Computed values

Li₃UO₄ (space group I4/mmm), (100) face, 6.7 Å thick film by PBEsol+U+SOC (remark: doubtful) -> electron affinity 1.87 eV